ordered In0.25Al0.5Ga0.25As0.75Sb0.25 (space group Cm), (010)-oriented surface, 10.4 Å thick; r2SCAN; ionization energy: 5.2 eV
Sc2GaN3 (space group P-3m1), neutral oxygen interstitial, supercell size: 24 atoms; PBE; largest shift of a host atom: 0.593 Å